{"formula": "WMoCl6", "sg": "C2", "xc": "r²SCAN+U+rVV10", "maximum on-site magnetic moment [μ_B]": 2.12, "magnetization [T]": 0.00}
{"formula": "TlNbO4", "sg": "No. 13", "xc": "r²SCAN+rVV10", "V/N [Å³ per atom]": 12.7}
{"formula": "TaAsO4", "sg": "Cc", "xc": "r2SCAN", "crystal density [g/cm³]": 6.62, "E_compound − E_competing phases [meV/atom]": 35, "E_coh per atom [eV per atom]": 5.99}
{"formula": "TmMg4Tl5", "sg": "P4/m", "xc": "r2SCAN", "remark": "4f moments left out", "net magnetic moment μ [μB per atom]": 0.00}
{"formula": "CaMn2O4", "sg": "No. 11", "xc": "r²SCAN+U+rVV10", "calculated energy band gap [eV]": 2.09}
{"formula": "ilmenite KSbO3", "xc": "HSE06", "net magnetic moment μ [μB per atom]": 0.00}
{"formula": "VFe5Ga2", "sg": "No. 141", "xc": "PBE", "maximum on-site magnetic moment [μ_B]": 2.44, "magnetization [T]": 0.42, "abs(P(E_F)) [%]": 67, "min(E_non-FM) − E_FM [meV per magnetic atom]": 16}
{"formula": "Cs3SnF5", "sg": "Pc", "xc": "r²SCAN+rVV10", "V/N [Å³ per atom]": 23.5}